Calculated properties

Sc6SnTe4S (C2/m); r2SCAN meta-GGA; average distance from the Sn site to its 6 nearest neighbors 2.885 Å
SnAg2Ba2Se4S (Cm, #8); DFT (PBEsol); average distance from the Sn site to its 6 nearest neighbors 2.740 Å
SnGe2Br6 (C2/m, #12); r2SCAN+rVV10; average distance from the Sn site to its 6 nearest neighbors 2.976 Å
PtSnSSe3 (Pm, #6); HSE06+D3; average distance from the Sn site to its 6 nearest neighbors 2.652 Å
tin manganese sulfide SnMnS3 (P21/m, #11); DFT (PBEsol); average distance from the Sn site to its 6 nearest neighbors 2.799 Å
GeSn3O8 (P2/m); DFT (PBEsol); average distance from the Sn site to its 6 nearest neighbors 2.061 Å
magnesium tin oxide Mg2Sn3O8 (C2/m, #12); r2SCAN meta-GGA; average distance from the Sn site to its 6 nearest neighbors 2.076 Å
Sn3SSeTe (Cm, #8); DFT (PBEsol); average distance from the Sn site to its 6 nearest neighbors 2.999 Å
SnZr3Se2Te6 (P2/m, #10); r2SCAN+rVV10; average distance from the Sn site to its 6 nearest neighbors 2.963 Å
SnMnO4 (P21/c); r2SCAN meta-GGA; average distance from the Sn site to its 6 nearest neighbors 2.050 Å
Ta2Sn2Se7Te (Pm, #6); r2SCAN+D3(BJ); average distance from the Sn site to its 6 nearest neighbors 2.722 Å
BiSnSbTe4 (P21/m, #11); r2SCAN+rVV10; average distance from the Sn site to its 6 nearest neighbors 3.146 Å
Sn3WTe2S2Se4 (Pm); r2SCAN+rVV10; average distance from the Sn site to its 6 nearest neighbors 2.739 Å
Sr2CaSn3O9 (Pm); r2SCAN meta-GGA; average distance from the Sn site to its 6 nearest neighbors 2.064 Å